First-principles data

We ran r2SCAN on Zn at the fcc Rh Σ9 (114)[1-10] symmetric tilt GB (1 solute atom per 1.23 nm²) (remark: not checked against measurements; the host has moments that may be an artifact; the fracture surfaces are metastable) and found that its E(solute at its most stable site on either fracture surface) − E(solute on a substitutional site in bulk Rh) is -0.82 eV.
We ran r2SCAN+rVV10 on P at the coincidence interface of Rh(111) with two sheets of graphene (one solute atom per 0.81 nm², matched at 13:16 surface cells, rotated by 13.9°, graphene strained by -1.6% and -1.6%) (remark: not checked against measurements; an idealized interface, with no sites tried inside the graphene; the host has moments that may be an artifact) and found that its free-surface segregation energy of a solute from a substitutional site in bulk Rh to the Rh fracture surface (negative if bound) is -1.87 eV.
When Mo at the coincidence interface of Rh(111) with N-terminated TiN(111) (one solute atom per 1.00 nm², matched at 16:13 surface cells, rotated by 13.9°, TiN strained by -0.4% and -0.4%) is calculated with r2SCAN (remark: not checked against measurements; an idealized interface, with no sites tried inside the TiN; the host has moments that may be an artifact), the free-surface segregation energy of a solute from a substitutional site in bulk Rh to the TiN fracture surface (negative if bound) is 0.37 eV.